Formula & Symmetry & Case & Method & Remark & Result \\
\hline
Ca2RuGa & No. 160 & - & r2SCAN+D3(BJ)-ATM & - & electronic DOS in a window of about ±0.4 eV centered on the Fermi energy 0.630 states/eV per atom \\
CoPtF6 & R-3 & (10-10) surface, 5.8 Å film & DFT (r2SCAN) & - & average distance from each atom to its closest neighbor 1.903 angstrom; film thickness (nucleus to nucleus) 7.058 angstrom; closest atom–atom distance 1.712 angstrom \\
CaAl2O4 & No. 11 & - & DFT (PBEsol) & - & calculated Eg (direct) 5.115 eV \\
In6TeS2Se3 & No. 156 & P at the S position (site 1 of 2), 12.5% P & r2SCAN+D3(BJ) & - & total magnetic moment per cell 1 μB; largest atomic spin magnetic moment 0.304 μB \\
NiBi2 & No. 205 & - & DFT (PBEsol) & - & bulk modulus K 85 GPa \\
ZrNi2Si2 & I4/mmm & Sn substituting for Ni, 1 in 10 & hybrid DFT (HSE06) & - & ΔE_sub 2.88 eV \\
Sc2Fe3Cu & No. 194 & (10-10) facet, 12.5 Å film & DFT (PBEsol) & - & surface energy γ 2.09 J/m^2 \\
Si2GeN4 & No. 11 & (010) facet, 7.4 Å film & rSCAN & - & ionization potential 6.08 eV \\
Ge2Si & No. 20 & neutral native Ge interstitial, 24-atom cell & DFT (r2SCAN) & - & displacement d_max of the most displaced host atom 2.342 angstrom \\
Cd4ZnSeTe4 & No. 119 & (100) facet, 4.5 Å film & DFT (PBEsol) & - & electron affinity 3.58 eV \\
IrCo4Al5 & No. 65 & (010) facet, 10.1 Å film & r2SCAN+rVV10 & - & work function 5.00 eV \\
Ag3Sn & No. 139 & - & BLYP & - & electronic DOS in a window of about ±0.2 eV centered on the Fermi energy 0.304 states/eV per atom; Fermi-surface average of vF 8.945 10⁵ m/s \\
Mn2Fe3Al4 & No. 164 & (10-10) facet, 3.5 Å film & PBEsol+DMFT & - & largest long-lived d-shell local moment in the paramagnetic state 3.501 μB; largest instantaneous d-electron local moment 3.634 μB \\
Ag2AlGaS4 & I-4 & - & DFT (r2SCAN) & - & bulk modulus K 70 GPa \\
SrAg2GaS4 & No. 121 & (100) facet, 6.7 Å film & r2SCAN+D3(BJ) & doubtful: it includes the strain energy of another functional's geometry & surface energy γ 0.62 J/m^2 \\
Ta5Ti3C8 & No. 160 & Nb at the Ta position (site 3 of 5), 20% Nb & hybrid DFT (HSE06) & - & electronic DOS in a window of about ±0.4 eV centered on the Fermi energy 0.235 states/eV per atom \\